First-principles data

## AlGaNP [P3m1]
r2SCAN+D3(BJ)-ATM results
remark: doubtful: the cell and its end members may not have kept one structure
energy of mixing from Al2NP and Ga2NP in the P3m1 structure: 62.17 meV/atom